Calculations on Bi substituting for W in scheelite-type BaWO4 in I41/a (1 in 4) with DD-RSH-CAM yield a calculated widest band gap in the vicinity of the Fermi level of 2.696 eV, a calculated ε(lowest unoccupied) − ε(highest occupied) of 1.198 eV, a cell spin magnetic moment of 1 μ_B and a largest local magnetic moment (spin contribution) of 0.498 μ_B.

With DFT-LDA, we obtain for elpasolite-type F6FeK2Li (remark: doubtful) a calculated widest band gap in the vicinity of the Fermi level of 1.192 eV.